| Crystal | Symmetry | System | Functional | Remark | Result |
|---|---|---|---|---|---|
| Sc6Te3SeS2 | C2/m | (010) surface, 5.8 Å film | r2SCAN | - | surface energy 0.95 J/m² |
| Nb2V3Fe | R-3m | - | r2SCAN | - | density of states within about 0.4 eV of the Fermi level 0.951 states/eV per atom |
| Cr2AlC | R-3m | (11-20) surface, 8.4 Å film | r2SCAN | - | net magnetic moment 0.74 μB per atom |
| 3R-CaGe2 | R-3m | (11-20) surface, 9.9 Å film | r2SCAN | - | density of states within about 0.2 eV of the Fermi level 0.522 states/eV per atom |
| kesterite Cu2ZnGeS4 | I-4 | Na substituting for Zn, 1 in 4 | PET-MAD-S 1.6 (machine-learned potential) | - | substitution energy 0.14 eV |
| Ag3Zn4Al2 | C2/m, monoclinic | neutral vacant Zn site (Va_Zn) (next to 6 Ag, 2 Al and 4 Zn), 36-atom host supercell | r2SCAN | - | mean outward shift of the defect site's first shell of neighbours -0.019 Å; largest shift of a host atom 0.096 Å |
| AlBiO4 (100) | Cmmm, orthorhombic | 6.5 Å thin film | HSE06 | - | electron affinity 7.43 eV |
| monoclinic FeAsO4 | - | Co-for-Fe substitution (Co_Fe), site fraction 1/8 | HSE06 | not the ground state; doubtful: it includes the strain energy of another functional's geometry | substitution energy 1.44 eV |
| Ti4Co7Ge6 | Im-3m, cubic | In-for-Ge substitution (In_Ge), site fraction 1/12 | HSE06 | - | density of states within about 0.4 eV of the Fermi level 0.557 states/eV per atom |
| YAg2Si2 | I4/mmm, tetragonal | Ti-for-Y substitution (Ti_Y), site fraction 1/5 | HISS | - | density of states within about 0.4 eV of the Fermi level 0.180 states/eV per atom; spin polarisation near the Fermi level 1.45 %; largest spin moment on one atom 1.216 μB |
| Ba2Pd6BSb | C2/m, monoclinic | neutral vacant Pd site (Va_Pd), vs. pure elements, 30 atoms/cell | PBEsol | - | formation energy 1.07 eV |
| AlInS2 | Pmn21 | - | AM05 | doubtful: it includes the strain energy of another functional's geometry | energy of mixing from InS and AlS in the Pnnm structure -6.935 meV/atom |
| Ti2GaSi3 | Amm2 | (010) surface, 7.1 Å film | rMS-RPBEl | - | density of states within about 0.2 eV of the Fermi level 0.489 states/eV per atom |
| ScAg3AsPO8 | Cm, monoclinic | - | rMS-RPBEl | doubtful | hole mass (harmonic mean over directions) 6.020 m_e |
| Magnéli phase Ti6O11 | P-1 | Bi substituting for Ti (site 5 of 6), 1 in 12 | r2SCAN | - | density of states within about 0.4 eV of the Fermi level 0.363 states/eV per atom; spin polarisation near the Fermi level 48.16 %; net spin moment of the cell 2.997 μB; largest spin moment on one atom 0.483 μB |
| TaTe4I | P-1, triclinic | 2D slab, 2 monolayers | LDA | - | ionization potential 5.26 eV |
| YScN2 | I4_1/amd, tetragonal | - | r²SCAN+D3(BJ)-ATM | - | mean electron effective mass 0.21 electron masses |
| TiNi4Cu3 | I4/mmm | (100) surface, 9.1 Å film | MS1 | - | density of states within about 0.2 eV of the Fermi level 0.645 states/eV per atom |
| BaMoO4 (001) | P2_1/m, monoclinic | 14.9 Å thin film | HSE06 | - | electron affinity 1.00 eV |
| CoAl | P2_13, cubic | - | EAM (force field) | - | volume 11.0 Å³ per atom |
| AuSnSb | P3m1, trigonal | neutral Sn-on-Au antisite (Sn_Au), vs. pure elements, 27 atoms/cell | PET-MAD-S 1.6 (machine-learned potential) | - | formation energy 0.48 eV |
| CaPt3Cu2 | P6/mmm, hexagonal | neutral vacant Cu site (Va_Cu), vs. pure elements, 36 atoms/cell | SevenNet-l3i5 (machine-learned potential) | - | formation energy 0.80 eV |
| Sc4Ir2Si | - | (0001) film, about 15 Å thick (on the ordered crystal's own axes), with Hf for the outermost Sc | HSE06 | - | work function 2.82 eV |
| W2ReMoSn2 | Cmcm, orthorhombic | - | r2SCAN | - | density of states within about 0.4 eV of the Fermi level 0.407 states/eV per atom; energy of mixing from WMoSn and WReSn in the I4/mmm structure -12.55 meV/atom |